{"compound": "low-density amorphous InGaZnO₄ (5.53 g/cm³)", "system": "O atom (neighbours Zn at 1.95 Å (which has 4 O), In at 2.08 Å (5 O), In at 2.08 Å (5 O); 3.44 Å from the defect) at an O vacancy holding one H (charge 0; as H on metal; the missing O was bonded to 3 In and 1 Ga; nearest metals In at 1.9 Å, Zn at 2.1 Å, In at 2.3 Å, Ga at 3.0 Å and Ga at 3.5 Å)", "method": "r2SCAN", "remark": "a learned potential made the glass; this form is never the stable one in HSE06", "net s spin on the atom (in its PAW sphere) [electrons]": 0.006, "net p spin on the atom (in its PAW sphere) [electrons]": 0.052}